Calculated properties

Q: What does r2SCAN+SOC give for a (110)-oriented tetragonal MoV2 surface (I4/mmm) (6.4 Å film)?
A: The E_surf is 2.8 J m-2.

Task: estimate the DFT (r2SCAN) result for the (110) surface of RuAl8 (I4/mmm) (11.9 Å film).
Answer: E_surf 1.2 J m-2

Task: estimate the DFT (r2SCAN) result for a (010)-oriented monoclinic Al7Co2Fe2 surface (C2/m) (3.7 Å film) (remark: doubtful).
Answer: E_surf 2.1 J m-2

Task: estimate the sX-LDA result for a (11-20)-oriented rhombohedral LuNaSe2 surface (R-3m) (8.0 Å film) (remark: doubtful: it includes the strain energy of another functional's geometry).
Answer: E_surf 0.8 J m-2